Crystal, Symmetry, Case, Theory, Ionization potential [eV]
AgVOF4, "P21/c, #14", "(100) slab, outermost layer F (out of VF), subsurface 2 F, V (out of VF) and AgO, from the bulk band edges", r²SCAN, 8.1
K2(H6TeO6)(SeO4), "C2/c, #15", "(111) slab, outermost layer KH2, subsurface K, from the bulk band edges", r²SCAN, 6.7
Ba6PtRu2O12Cl2, P-3m1, "(0001) surface, ending in Cl over Ba, from the bulk band edges", r²SCAN, 4.5
B2AsP, "P-4m2, #115", "(001) slab, outermost layer a half-occupied layer of As, subsurface B, from the bulk band edges", r²SCAN, 5.5
Be2PN3, Cmc21, "(110) surface, ending in BePN2 over BeN, from the bulk band edges", r²SCAN, 7.0
CaNb(PO4)2, "C2/m, #12", "(001) slab, outermost layer a half-occupied layer of Ca, subsurface O, from the bulk band edges", r²SCAN, 2.9
vacancy-ordered double perovskite Rb2PtI6, -, "(110) slab, outermost layer 2 I, subsurface Rb2PtI2, from the bulk band edges", r2SCAN+rVV10, 6.0
In5As3S3, "Pmm2, #25", "(010) slab, outermost layer InAs, subsurface InS, from the bulk band edges", HSE, 5.4